Formula, Space group, Method, Result
MgZr2O5, Cmcm, r2SCAN, E_f -3.50 eV atom⁻¹
BaSi2-type barium digermanide, -, HSEsol, total magnetic moment per atom 0.00 Bohr magnetons per atom